Calculated properties

Compound	System	Functional	Remark	Bond length O-Ti [Å]	Bond length O-Zn (to the adsorbate) [Å]	Hydrogen-bond length from H to its acceptor (accepted from O) [Å]
hydroxylated anatase TiO2(001) slab with 4.7 terminally bound OH per nm² of surface	surface O atom (bonded to Ti, and to Zn of the adsorbate; accepting an H bond from O; 0.1 Å below the adsorbate-free surface's top heavy atom) beside the adsorbed product of the step O-H* + ZnEt2 → O-ZnEt* + C2H6, adsorbed at an areal density of 0.78/nm²	r2SCAN+rVV10	the real surface's full reconstruction is left out; the product may have lower forms	1.75	1.90	1.58